DFT results

At the PBEsol+D3 level, CdZn2S3 (space group No. 9) shows a theoretical minimum vertical band gap of 1.535 eV. According to evGW0@r2SCAN, silver(I) dicyanamide (space group No. 63) has a theoretical minimum vertical band gap of 5.117 eV. At the mTASK level, Rb2LiBiCl6 (space group Fm-3m) shows a theoretical minimum vertical band gap of 5.588 eV. According to HSE, Cu2CdSiSSe3 (space group Cm) (-0.8% uniaxial strain along [100]) has a theoretical minimum vertical band gap of 1.706 eV, an E(ε) − E(0) of 0.328 meV atom⁻¹ and an applied uniaxial stress (σ > 0 for tension) of -0.588 GPa.